DFT results

DFT (PBEsol) run on HfTiZr2Ni2Si6 [No. 8] finished: lattice parameter a = 7.352 Å, b lattice parameter = 7.316 Å, unit-cell edge length c = 7.047 Å, density ρ = 6.297 g cm⁻³, mean distance to the closest neighbouring atom = 2.562 Å, conventional unit-cell parameter β = 104.8 deg
r2SCAN meta-GGA run on Pb2ZnS2Se [No. 36], -1% biaxial strain in the (001) plane finished: lattice parameter a = 11.90 Å, b lattice parameter = 9.136 Å, unit-cell edge length c = 6.303 Å, density ρ = 6.035 g cm⁻³, mean distance to the closest neighbouring atom = 2.464 Å, shortest Pb–neighbor distance in the first coordination shell = 2.663 Å
r2SCAN meta-GGA run on SnTe3 [No. 129] finished: lattice parameter a = 4.429 Å, unit-cell edge length c = 13.14 Å, density ρ = 6.460 g cm⁻³, mean distance to the closest neighbouring atom = 3.096 Å
DFT (PBEsol) run on Mn3Pt2Fe3 [No. 166] (remark: not the ground state) finished: lattice parameter a = 4.133 Å, unit-cell edge length c = 20.48 Å, density ρ = 11.88 g cm⁻³, mean distance to the closest neighbouring atom = 2.529 Å, shortest Fe–neighbor distance in the first coordination shell = 2.529 Å, maximum first-shell Fe–neighbour separation r_max = 2.585 Å